Computed values

Crystal; Symmetry; System; Functional; Compression modulus [GPa]
PtCuGa; No. 62; -; DFT-r2SCAN; 175
Ca2Rh2In; No. 127; -; DFT-r2SCAN; 79
Sr4Be3Si5; P-6m2; no spin; DFT-r2SCAN; 62
MgNiSi; No. 91; nonmagnetic calculation; DFT-r2SCAN; 127
MoCrC2; No. 187; -; DFT-PBE; 340
LaAu2Sn; P63/mmc; -; DFT-r2SCAN; 85
BaSrTa2O6; P4/mmm; -; DFT-r2SCAN; 198
YBi2O4I; No. 123; -; DFT-r2SCAN; 73
Na5I4Cl; No. 36; -; DFT-PBE; 15
TlBiTe2; No. 194; -; r²SCAN+rVV10; 35
Heusler Ni2VGa; -; -; DFT-r2SCAN; 206
CsHg2; No. 74; -; r²SCAN+rVV10; 16
Nb3Ni; No. 223; -; DFT-r2SCAN; 191
CdPbPo2; No. 19; -; r²SCAN+rVV10; 27
EuYbGa4; P-6m2; -; DFT-r2SCAN; 59
ReO2; Pbcn; -; DFT-r2SCAN; 293
ThIr2Be2; No. 139; nonmagnetic calculation; DFT-r2SCAN; 148
EuPtH3; No. 221; -; DFT-r2SCAN; 111
Ti4C3N; No. 221; -; DFT-r2SCAN; 274
LaAlF6; No. 166; -; DFT-r2SCAN; 122
YbAl2Ge2; No. 164; -; DFT-r2SCAN; 68
Cu2FeSiS4; Pmn21; -; DFT-r2SCAN; 85
EuGdN2; No. 129; -; DFT-r2SCAN; 143
GdRhH3; No. 221; -; DFT-r2SCAN; 136